According to r2SCAN+rVV10 shifted to the HSE06 gap, Cs2PtSb2 in Cmcm has a real part of the refractive index for E ∥ a at 589 nm of 2.58, a n (E ∥ b, λ = 589 nm) of 3.02 and a nc(589 nm) of 3.74.

At the r2SCAN shifted to the HSE06 gap level, CsVO(SO4)2 in P2_1/c shows a refractive index (589 nm, 28° from c) of 1.76, a principal refractive index at 589 nm (54° from a) of 1.84 and a n (E ∥ b, λ = 589 nm) of 1.84.

According to r2SCAN+rVV10 shifted to the HSE06 gap, K2LaAcTe4 in P2/m has a refractive index at 589 nm normal to the ab plane of 2.50, a n (E ∥ b, λ = 589 nm) of 2.73 and a real part of the refractive index for E ∥ a at 589 nm of 2.73.

At the r2SCAN shifted to the HSE06 gap with spin–orbit coupling level, dibismuth trimolybdenum dodecaoxide in C2/c shows a n (E ∥ b, λ = 589 nm) of 2.33, a principal refractive index at 589 nm (29° from a) of 2.45 and a refractive index (589 nm, 48° from c) of 2.50.

According to r2SCAN shifted to the HSE06 gap, scandium tantalate in Pnc2 has a real part of the refractive index for E ∥ a at 589 nm of 2.19, a n (E ∥ b, λ = 589 nm) of 2.16 and a nc(589 nm) of 2.08.

At the r2SCAN+rVV10 shifted to the HSE06 gap level, SeF in P1 shows a refractive index (589 nm, 27° from c) of 2.11, a principal refractive index at 589 nm (26° from b) of 2.22 and a principal refractive index at 589 nm (7° from a) of 2.95.

According to r2SCAN+rVV10 shifted to the HSE06 gap, Tl5AtCl4 in C2/m has a n (E ∥ b, λ = 589 nm) of 2.41, a principal refractive index at 589 nm (4° from a) of 2.41 and a refractive index at 589 nm for light polarized nearly perpendicular to the ab plane of 2.42.

According to r2SCAN shifted to the HSE06 gap, LaHSe in P6_3/mmc has a refractive index at 589 nm (E ⊥ c) of 2.81 and a nc(589 nm) of 2.79.

At the r2SCAN shifted to the HSE06 gap level, K2NaO(NO2) in I4cm shows a refractive index at 589 nm (E ⊥ c) of 1.53 and a nc(589 nm) of 1.91.

At the r2SCAN+rVV10 shifted to the HSE06 gap level, thallium cadmium triiodide in Pnma shows a real part of the refractive index for E ∥ a at 589 nm of 2.54, a n (E ∥ b, λ = 589 nm) of 2.53 and a nc(589 nm) of 2.56.

According to r2SCAN+rVV10 shifted to the HSE06 gap, C12H22CdN4O14 in P-1 has a principal refractive index at 589 nm (27° from a) of 1.49, a principal refractive index at 589 nm (15° from b) of 1.77 and a refractive index (589 nm, 21° from c) of 1.86.

At the r2SCAN+U shifted to the HSE06 gap level, Ac2NbVO6 in R-3 shows a refractive index at 589 nm (E ⊥ c) of 2.72 and a nc(589 nm) of 2.56.

At the r2SCAN+rVV10 shifted to the HSE06 gap level, K2TeSe3 in P2_1/c shows a refractive index (589 nm, 27° from c) of 2.34, a n (E ∥ b, λ = 589 nm) of 2.39 and a principal refractive index at 589 nm (12° from a) of 2.58.

According to r2SCAN shifted to the HSE06 gap, AgScGeS3 in Pnma has a real part of the refractive index for E ∥ a at 589 nm of 3.22, a n (E ∥ b, λ = 589 nm) of 3.39 and a nc(589 nm) of 3.85.

At the r2SCAN+rVV10 shifted to the HSE06 gap level, SrCeP2 in R-3m shows a refractive index at 589 nm (E ⊥ c) of 4.21 and a nc(589 nm) of 3.27.

At the r2SCAN shifted to the HSE06 gap level, alpha-beryllia shows a refractive index at 589 nm (E ⊥ c) of 1.68 and a nc(589 nm) of 1.70. In the lab, it shows a refractive index of 1.728 (single crystal, at 450 nm, in the basal plane) and a refractive index of 1.733 (bromellite (β, hexagonal), at 589 nm, along c).

At the r2SCAN+U shifted to the HSE06 gap level, Ba3SrCo4O12 in Pmm2 shows a real part of the refractive index for E ∥ a at 589 nm of 2.74, a n (E ∥ b, λ = 589 nm) of 2.36 and a nc(589 nm) of 2.37.

According to r2SCAN+rVV10 shifted to the HSE06 gap, Rb3TeSe in P-6 has a refractive index at 589 nm (E ⊥ c) of 2.01 and a nc(589 nm) of 2.21.

At the r2SCAN+U shifted to the HSE06 gap level, SrFeSbO5 in C2/c shows a refractive index (589 nm, 28° from c) of 1.90, a principal refractive index at 589 nm (51° from a) of 1.94 and a n (E ∥ b, λ = 589 nm) of 1.98.

According to r2SCAN shifted to the HSE06 gap with spin–orbit coupling, RbK2Pb2F7 in C2/m has a principal refractive index at 589 nm (4° from a) of 1.62, a n (E ∥ b, λ = 589 nm) of 1.62 and a refractive index at 589 nm for light polarized nearly perpendicular to the ab plane of 1.63.

According to r2SCAN shifted to the HSE06 gap, KFeHfS3 in P2_1/m has a principal refractive index at 589 nm (32° from a) of 2.37, a refractive index (589 nm, 54° from c) of 3.42 and a n (E ∥ b, λ = 589 nm) of 3.26.

At the r2SCAN shifted to the HSE06 gap level, Sr2CdUO6 in P2_1/c shows a refractive index (589 nm, 14° from c) of 2.01, a n (E ∥ b, λ = 589 nm) of 2.02 and a principal refractive index at 589 nm (21° from a) of 2.03.

At the r2SCAN+rVV10 shifted to the HSE06 gap level, Cs5GeAs3 in Pnma shows a real part of the refractive index for E ∥ a at 589 nm of 3.43, a n (E ∥ b, λ = 589 nm) of 2.46 and a nc(589 nm) of 3.69.

At the r2SCAN+U shifted to the HSE06 gap level, Ni2FeNbO6 in R3 shows a refractive index at 589 nm (E ⊥ c) of 2.39 and a nc(589 nm) of 2.31.

At the r2SCAN+rVV10 shifted to the HSE06 gap level, C19H14N2 in P-1 shows a principal refractive index at 589 nm (43° from b) of 1.60, a refractive index (589 nm, 56° from c) of 2.00 and a principal refractive index at 589 nm (26° from a) of 2.24.

According to r2SCAN+rVV10 shifted to the HSE06 gap, C2H4N4O in P2_1/c has a principal refractive index at 589 nm (5° from a) of 1.48, a n (E ∥ b, λ = 589 nm) of 1.72 and a refractive index at 589 nm for light polarized nearly perpendicular to the ab plane of 2.00.

According to r2SCAN+rVV10 shifted to the HSE06 gap, Cs2NaGaP2 in Ibam has a real part of the refractive index for E ∥ a at 589 nm of 2.81, a n (E ∥ b, λ = 589 nm) of 2.73 and a nc(589 nm) of 2.99.

According to r2SCAN+U shifted to the HSE06 gap, MgMnO(PO4) in Cc has a n (E ∥ b, λ = 589 nm) of 1.75, a refractive index (589 nm, nearly ⊥ bc plane) of 1.78 and a refractive index (589 nm, 4° from c) of 2.03.

At the r2SCAN+rVV10 shifted to the HSE06 gap level, RbAs4O6F in P6/mmm shows a refractive index at 589 nm (E ⊥ c) of 1.87 and a nc(589 nm) of 1.74.

At the r2SCAN shifted to the HSE06 gap level, 6H-perovskite LiBa3Ir2O9 shows a refractive index at 589 nm (E ⊥ c) of 2.67 and a nc(589 nm) of 0.00.

According to r2SCAN shifted to the HSE06 gap with spin–orbit coupling, SrBi2F8 in C2/m has a refractive index (589 nm, 34° from c) of 1.78, a principal refractive index at 589 nm (21° from a) of 1.81 and a n (E ∥ b, λ = 589 nm) of 1.81.

According to r2SCAN shifted to the HSE06 gap, K2SrTiO4 in Pmn2_1 has a real part of the refractive index for E ∥ a at 589 nm of 1.73, a n (E ∥ b, λ = 589 nm) of 1.71 and a nc(589 nm) of 1.72.